LAK on r2SCAN geometries run on melt-quenched amorphous InGaZnO4 (quench rate 3 K/ps), H atom (neighbours In at 1.79 Å (which has 5 O), Ga at 2.14 Å (5 O); nearest O at 2.45 and 2.47 Å) at interstitial H (charge -1; as H on metal; nearest metals In at 1.8 Å, Ga at 2.1 Å, Ga at 2.6 Å, Ga at 2.8 Å and Ga at 2.8 Å) (remark: such values missed their lab check, which had only other elements; a learned potential made the glass; usually not the lowest form at this charge; includes a lasting rearrangement of the glass) finished: ²H quadrupole coupling C_Q (eQV_zz/h) = 0.060 MHz, η_Q = 0.05